First-principles data

hybrid DFT (HSE06) gives the SiO2/4H-SiC(1-100) interface with one nearby Si atom replaced by C (layer: amorphous SiO2, distance from interface 1: 0.3 Å, bonded atoms: 1 C + 3 O) (remark: one site in one model; one charge is only metastable; this method missed its lab check) an E(+2/+1) − EV in terms of the 4H-SiC valence band edge of -0.43 eV, a depth of the +2/+1 charge transition level below the conduction band edge of 4H-SiC of 3.57 eV, a (+2/+1) charge transition level above the VBM of amorphous SiO2 of 1.73 eV, a (+2/+1) charge transition level below the CBM of amorphous SiO2 of 5.75 eV, an E(+2/0) − EV in terms of the 4H-SiC valence band edge of -0.49 eV and a depth of the +2/0 charge transition level below the conduction band edge of 4H-SiC of 3.63 eV.
DFT (r2SCAN) predicts that a P_Si substituent at a Si dangling-bond site with three C back-bonds near the Al2O3/4H-SiC(0001) interface (0.9 Å deep in 4H-SiC, interface 1, Si-face (0001) 4H-SiC/Al2O3) (remark: one site in one model; one charge is only metastable; the same calculation in HSE06 missed its lab check) has an E(+2/+1) − EV in terms of the 4H-SiC valence band edge of -0.42 eV, an E(0/-1) − EV in terms of the 4H-SiC valence band edge of 3.51 eV, an E(0/-2) − EV in terms of the 4H-SiC valence band edge of 3.30 eV and an E(-1/-2) − EV in terms of the 4H-SiC valence band edge of 3.09 eV.